{"formula": "Rb2NaAsF6", "sg": "Fm-3m", "xc": "WC", "computed smallest direct gap [eV]": 4.671}
{"formula": "B2Ir2LaN", "sg": "I4/mmm", "xc": "r²SCAN+rVV10+SOC", "formation energy [eV atom⁻¹]": -1.06}